First-principles data

Crystal  Symmetry  System  Functional  Result
Rh4Ni3Ge  I4/mmm, No. 139  (100)-oriented surface, 3.8 Å thick  HSE03  average DOS within approximately ±0.2 eV of the Fermi level 0.369 states/eV per atom; spin polarization around the Fermi energy -40.76 %; largest atomic spin magnetic moment 1.411 μB
ordered InAs0.5Sb0.5  I-42d, No. 122  -  r2SCAN  unit-cell parameter a 6.338 Å; lattice constant c 12.63 Å; density 5.582 g/cm^3; mean nearest-neighbour distance 2.702 Å; shortest nearest-neighbor distance 2.661 Å
TaNb8  I4/mmm, No. 139  -  r2SCAN  unit-cell parameter a 9.914 Å; lattice constant c 3.299 Å; density 9.466 g/cm^3; mean nearest-neighbour distance 2.855 Å; shortest nearest-neighbor distance 2.851 Å
Mg2TeS  Cm  -  PET-OMAD-S (machine-learned potential)  K_0 42 GPa